Simulation summary

CO2(ads) on C-precovered Ir(111) with an C areal density of 3.9 × 10^14 cm⁻², simulation cell of 1.03 nm² in the surface plane by RPBE//rev-vdW-DF2 (remark: the same calculation in rev-vdW-DF2 missed its lab check on clean surfaces; the search may have missed a lower arrangement of the layer) => E_ad (negative = bound) 0.12 eV, shift in adsorption energy vs. the clean surface (positive if weaker) 0.02 eV
adsorption system of Mo(CO)6 on hydroxylated HfO2(-111) (monoclinic phase), 2.3 terminal and 2.3 bridging OH nm^-2, intact molecule, surface coverage 0.76 nm^-2 by rev-vdW-DF2//r2SCAN+rVV10 (remark: not checked against measurements; a bond of the surface opens) => energy of adsorption, negative when adsorption is favorable -0.75 eV
adsorbed SiHCl3 on a bare β-Ga2O3 (010) surface, intact molecule, surface coverage 0.73 nm^-2 by rev-vdW-DF2//r2SCAN+rVV10 (remark: not checked against measurements; the surface is metastable, as it has a lower form; at best metastable, as a reacted form is lower in r2SCAN+rVV10) => energy of adsorption, negative when adsorption is favorable -1.61 eV
W(NtBu)2(NMe2)2 adsorbed on Ru(0001), with a full layer of H in fcc hollows, intact molecule, surface coverage 0.63 nm^-2 by vdW-DF2 (remark: not checked against measurements) => energy of adsorption, negative when adsorption is favorable -0.84 eV